[HSE06 on r2SCAN+rVV10 geometries] V/N co-substituted polar orthorhombic ZrO2, V at 3.12% of the cation sublattice and N at 1.56% of the anion sublattice, σ = 0, Zr31VO63N SQS (one configuration), lowest path found for P reversal of 32 f.u., no constraint on the path (remark: not checked against measurements): switching barrier = 29.4 meV per formula unit
[RPBE//r2SCAN+rVV10] bare (-111) surface of monoclinic ZrO2, reaction ZnEt2 → ZnEt* + Et* (dissociative adsorption), periodic cell with a 1.33 nm² cross section (remark: r2SCAN+rVV10 missed its lab check on barriers; a lower path may exist; the saddle may be that of another motion): activation barrier (from the adsorbed state) = 0.38 eV, transition-state energy (relative to the separated reactants) = 0.91 eV, reverse barrier = 0.07 eV, overall barrier (largest rise from any state to a later one) = 0.91 eV
[DFT (r2SCAN)] amorphous phase of In-Ga-Zn-O with 3:1:1 cation stoichiometry, O atom (bonded to 1 In, 1 Ga and 2 Zn; 2.93 Å from the defect) at an O vacancy with one H 4.0 Å away (charge -1; as H on metal; the missing O was bonded to 2 In and 2 Zn; the metals nearest to the vacant site are Ga at 1.6 Å, In at 1.6 Å, Zn at 2.1 Å, Ga at 3.2 Å and Zn at 3.4 Å) (remark: not checked against measurements; a learned potential made the glass; it may ionize in a larger cell; metals trap two of the electrons, and in HSE06 such forms are almost never as stable as charge +1; without the cell's charged background, about 0.2 eV higher per unit of positive charge; with the core hole its sign may differ): initial-state O 1s binding-energy shift (relative to its element's mean in the defect-free film) = -0.22 eV, initial-state O 1s binding-energy shift (relative to the same atom without the defect) = -0.57 eV
[PBEsol on r2SCAN+rVV10 geometries] shorted FeCAP made of (001)-oriented Pca21 Hf0.5Zr0.5O2 and Mo(110) electrodes, 8 cation planes thick, ordered alloy, bcc Mo strained to fit the film, abrupt single-domain model, polarization counted from cubic fluorite, with Zn in place of all the outermost cations and 1 O removed for each outermost cation at its top interface, polarized toward the top interface (remark: not checked against measurements; the film became distorted at an interface): shift of the top interface's electron barrier from the stoichiometric interface's = 0.20 eV
[DFT (r2SCAN)] GaAlAs2 (P-4m2) with C on 6.25% of the As sites (1.4×10²¹ cm⁻³), ordered alloy, periodic array of neutral dopants, at the undoped r2SCAN lattice (remark: not checked against measurements): mean linear lattice strain if the cell were freed = -1.240 %, lattice strain along c if the cell were freed = -1.239 %, lattice strain perpendicular to c if the cell were freed = -1.241 %, linear lattice strain per dopant density = -9.06 Å³, theoretical change in the band gap from the dopants' lattice strain alone = 0.119 eV
[rev-vdW-DF2] pristine Ru(0001) slab, band of the Ru-O stretch of O bonded to C and Ru (2 modes per cell) at the reacting site before the step W(CO)5* → W(CO)4* + CO* (earlier: W(CO)6 dissociates at its bond to CO), lateral cell size 1.0 nm² (remark: not checked against measurements): infrared intensity (per cell, field normal to the surface) = 0.3 km/mol
[RPBE on r2SCAN geometries] NiSi2 in Fm-3m, dissolved Co, rich limits set by the pure elements or spontaneous vacancies, ignoring other compounds (remark: not checked against measurements): equilibrium activation energy of diffusion as an interstitial, from its most stable site (Ni-rich) = 3.33 eV, equilibrium activation energy of diffusion as an interstitial, from its most stable site (Si-rich) = 4.27 eV
[hybrid DFT (HSE06)] beta-Si3N4 in P6_3/m, B_Si-Si_N pair, charge +1, spin 1/2, on the N site with 3 Si at a mean 1.73 Å, about C1 symmetry, nucleus: Si with 3 N at 1.71 to 1.72 Å and 1 Si at 2.21 Å, 2.21 Å from the atom with the most spin: net spin on the atom (in its Voronoi cell) = 0.030 electrons, net s spin on the atom (in its PAW sphere) = 0.003 electrons, net p spin on the atom (in its PAW sphere) = 0.010 electrons, net d spin on the atom (in its PAW sphere) = 0.003 electrons
[HSE06 ΔSCF on r2SCAN+rVV10 geometries] Si(100)-p(2×2) (clean, buckled dimers), I atom (bonded to Ti) of intact adsorbed TiI4, θ = 0.85 nm⁻² (remark: not checked against measurements; at best metastable, as a reacted form is lower; a charge-transfer final state, so the main line may lie higher): core-level I 3d5/2 binding-energy shift (relative to I bonded to Ti in gaseous titanium tetraiodide) = -2.03 eV
[ωB97X-D3(BJ)] gas-phase silyl group transfer between SiBr4 and Si2Cl6 producing SiBr3SiCl3 and SiBrCl3: reaction entropy at 298 K and 1 bar = 13.3 J/(mol K), zero-point contribution to the reaction enthalpy = 0.2 kJ/mol
[r2SCAN molecular dynamics] rearranged form of amorphous HfO2 with F, then modified (added HF: 5.0 per nm²), recoil ejection of HF from the surface, HF launched as a whole with 1.587 eV along the outward normal, its F having 1 bond to surface Hf and lying 2.49 Å below the outermost atom, 1.19 nm² surface cell, T = 0 K, single trajectory (remark: may be off, as the trajectory didn't conserve energy well; a learned potential made the glass): force pulling the HF back (at 136.3 fs) = 0.17 eV/Å, force pulling the HF back (at 166.3 fs) = 0.14 eV/Å
[hybrid DFT (HSE06)] zinc-blende CdTe in F-43m, vacancy of Te next to a vacancy of Te, in its lowest form at each charge (remark: not checked against measurements): transition level above valence band (+2/0) = 1.13 eV, pressure coefficient of the transition level's height above the valence band (+2/0) = -182 meV/GPa, pressure coefficient of the transition level's depth below the conduction band (+2/0) = 268 meV/GPa
[harmonic transition-state theory on rev-vdW-DF2] CO2(ads) → CO(ads) + O(ads) on Mo(321) with a preadsorbed CO density of 9.0 nm⁻², simulation cell of 1.11 nm² in the surface plane (remark: this method missed its lab check on clean surfaces' barriers; the surface itself rearranges; the layer rearranges into a lower form than its reference; the layer rearranges into a higher form than its reference, and a lower one may exist; the layer has a lower arrangement that the search missed; the barrier may be far too high, as the path may not begin at the reactant's lowest pose; the search may have missed a lower arrangement of the layer): log10 of the backward rate constant in s⁻¹ (300 °C, per site at unit coverages) = 0.4
[DFT-PBEsol] perovskite KTaO3:Na (4 Na_K per 8 f.u.), one quasi-random cell, stress-free, space group Pmmm, pseudocubic axes a ≤ b ≤ c (remark: the same calculation in PBEsol on the r2SCAN+rVV10 structure missed its lab check; functionals give different space groups): optical permittivity along a = 5.34, optical permittivity along b = 5.34, optical permittivity along c = 5.34
[rev-vdW-DF2] the reaction HfBr4(g) + 1/2 Si2Cl6(g) + 7/2 H2(g) → HfSi(s) + 4 HBr(g) + 3 HCl(g) (remark: this method missed its lab check, putting depositions too far uphill): electronic reaction energy = 6.07 eV, reaction free energy with each gas at 1 bar (200 °C) = 4.63 eV, reaction free energy with each gas at 1 bar (300 °C) = 4.34 eV, reaction free energy with each gas at 1 bar (400 °C) = 4.06 eV
[LAK on r2SCAN geometries] a-InZnO (In:Zn = 1:3), O atom (bonded to 1 In and 3 Zn; 2.95 Å from the defect) at an O vacancy (charge +2; the missing O was bonded to 2 In and 1 Zn; nearest metals In at 2.4 Å, In at 2.4 Å, Zn at 2.7 Å, Zn at 3.0 Å and Zn at 3.4 Å) (remark: such values missed their lab check; a learned potential made the glass): quadrupole coupling C_Q of ¹⁷O = -3.49 MHz
[CCSD(T)//ωB97X-D3(BJ)] the gas-phase dissociative electron attachment e⁻ + AlMe2(CH2tBu) → AlMe(CH2tBu)⁻ + CH3 (remark: not checked against measurements): thermochemical threshold energy at 0 K = 2.44 eV
[r2SCAN with half a core hole] a-GaZnO (Ga:Zn = 1:5), O atom (neighbours Zn at 1.91 Å (which has 4 O), Zn at 1.98 Å (4 O), Zn at 1.98 Å (4 O), Zn at 2.04 Å (4 O)), sample 4, generated by quenching, no defect introduced, smeared by 1 eV, energy axis anchored to the peak position measured for ZnO (remark: not checked against measurements; a learned potential made the glass): peak cross-section of the O K-edge absorption (1st of 3 peaks) = 0.88 Mb, peak cross-section of the O K-edge absorption (2nd of 3 peaks) = 1.05 Mb, peak cross-section of the O K-edge absorption (3rd of 3 peaks) = 0.52 Mb
[DFT (r2SCAN)] N on O's site near the interface of amorphous Al2O3 on amorphous InGaZnO4, 6.6 Å into the amorphous InGaZnO4 from interface 2, at a site bonded to 2 Ga + 1 In + 1 Zn, Fermi level at the VBM of amorphous InGaZnO4, against N2 molecules and O2 molecules (remark: one site in one model; includes a wider rearrangement of the stack; not checked against measurements): formation energy (charge -1) = 5.10 eV
[DFT (r2SCAN)] monoclinic InGaZnO4 in P2/m, Sn_Ga-V_In pair, cation-ordered structure, In site coordinated by 6 O, average distance 2.19 Å, total magnetic moment 2 μB for q = +2 and 1 μB for q = +1 (remark: the same atoms are lower as another defect; one charge would lose its carrier to a band; such values missed their lab check): effective phonon energy (charge +2, along the +2/+1 configuration coordinate) = 23 meV, relaxation energy (charge +1, from the geometry of charge +2) = 0.61 eV, Huang Rhys factor (charge +1, from the geometry of charge +2) = 15, effective phonon energy (charge +1, along the +2/+1 configuration coordinate) = 30 meV, emission width at 0 K (electron capture at charge +2) = 0.42 eV
[r2SCAN ΔSCF on r2SCAN+rVV10 geometries] distorted cubic TaN(100) without adsorbates, C atom (bonded to N and 3 C; one of 2 alike) of intact adsorbed W(NtBu)2(NMe2)2, θ = 0.65 nm⁻² (remark: not checked against measurements; the thin slab distorts; the surface is metastable, as it has a lower form; the slab is probably too thin, so it may be 0.4 eV off; at best metastable, as a reacted form is lower; a bond of the surface opens): initial-state part of the C 1s shift (relative to C bonded to N and 3 C in gaseous W(NtBu)2(NMe2)2, after adding the adsorbate-free surface's work function) = 0.45 eV
[optB88-vdW//rev-vdW-DF2] SiH2I on the Si-terminated tetragonal MoSi2(112) surface at an initial I coverage of 5.6 atoms/nm², simulation cell of 1.24 nm² in the surface plane (remark: the same calculation in rev-vdW-DF2 missed its lab check on clean surfaces; the surface itself rearranges; the layer rearranges into a higher form than its reference, and a lower one may exist; an adsorbed state may be short-lived; the search may have missed a lower arrangement of the layer): formation energy (against SiH4(g), HI(g) and H2(g)) = -0.90 eV, change in adsorption energy from the clean surface (positive if weaker) = 0.88 eV
[r2SCAN+rVV10] SnO2(110) (rutile, P4_2/mnm, clean surface), etch step CCl4(g) → CCl3 (near the surface, with no covalent bond to it) + Cl (on 1 Sn), where the CCl3 is held as a cation (CCl4 breaking its C-Cl bond), periodic slab with a lateral area of 1.29 nm² (remark: sensitive to the slab's thickness; the product is barely a minimum; charges from the smooth valence density): total Bader charge of the atoms that came from the gas (with the products adsorbed) = 0.16 e
[HISS] c-In2O3, N_O-H_i pair, overall spin moment 0 μB when the defect charge is +2, 1 μB when it is +1, metastable arrangement when it is +2 (remark: one charge is never the lowest (negative U); a lower electronic state was found; one vibration describes it poorly; the host also self-traps holes; such barriers missed their lab check, and real ones can be far lower): classical capture barrier from the configuration-coordinate curves (hole capture at charge +1) = 0.34 eV